With r2SCAN+rVV10, we obtain for rhombohedral Cs4GeI12Mg3(11-23) (R-3m) a surface energy γ of 0.23 J/m^2.